| Crystal | Symmetry | Theory | Result |
|---|---|---|---|
| BiNSr$_{3}$ | No. 194 | r²SCAN+rVV10 | splitting of the top two valence bands 0.31 eV |
| NiP$_{3}$Si$_{3}$ | No. 4 | r2SCAN meta-GGA | average Bader volume of Ni 12.6 Å³; average Bader volume of Si 11.1 Å³; average Bader volume of P 21.8 Å³ |
| AgSb(SO4)2 | R-3 | r2SCAN meta-GGA | effective mass of conduction electrons within the a–b plane 0.64 mₑ; electron mass parallel to the c-axis 0.80 mₑ |
| Ag$_{2}$Cl$_{7}$CsRb$_{2}$ | No. 139 | r²SCAN+rVV10 | average Bader volume of Cs 33.8 Å³; average Bader volume of Rb 28.6 Å³; average Bader volume of Ag 15.6 Å³; average Bader volume of Cl 29.8 Å³ |
| CuF$_{8}$Hg$_{2}$Sr | No. 2 | r²SCAN+U | net magnetic moment μ 0.1 μB per atom |
| NbO2 | P-1 | r2SCAN meta-GGA | 400–700 nm absorption cross section per volume of a sphere in water in the small-particle limit 14 μm²/μm³; 700–1350 nm absorption cross section per volume of a sphere in water in the small-particle limit 10 μm²/μm³ |
| I$_{6}$TiU | No. 12 | r²SCAN+U+rVV10 | DOS effective mass m$_{d}$* of the conduction band 3.5 mₑ; conduction-band effective DOS at 300 K 1.6e+20 per cm³; energy offset of the next same-spin conduction band 0.23 eV; absolute energy difference between the majority- and minority-spin conduction band edges 1.18 eV; effective mass of a hole (m*$_{h}$) 5.2 mₑ; density-of-states mass m$_{d}$* for holes 2.8 mₑ |
| CaPtSr | No. 62 | r2SCAN meta-GGA | L* 81; colour parameter a* -6; b* (CIELAB color) 26; C* value in CIELAB color space 27 |
| Y6NiSe3S2 | C2/m | r2SCAN meta-GGA | (ρλ)_max (worst transport axis) 61.6 ×10⁻¹⁶ Ω m² |
| ordered Hg$_{0.25}$Cd$_{0.75}$Se | No. 215 | GW (G₀W₀@r²SCAN) | calculated smallest direct band-gap energy E$_{g}$,dir 1.14 eV; Z factor at the valence band edge 0.74; Z(CBM) 0.77; calculated E$_{g}$^SOC 1.03 eV; calculated lowest direct energy gap with spin–orbit effects 1.03 eV |
| PdTe$_{3}$Y$_{2}$ | No. 62 | HSE06 hybrid DFT | calculated smallest direct band-gap energy E$_{g}$,dir 0.64 eV; calculated E$_{g}$^SOC 0.58 eV; calculated lowest direct energy gap with spin–orbit effects 0.61 eV |
| OS$_{2}$Sr$_{3}$ | No. 164 | r²SCAN + spin-orbit coupling | electronic band gap at the r2SCAN+SOC level 2.83 eV |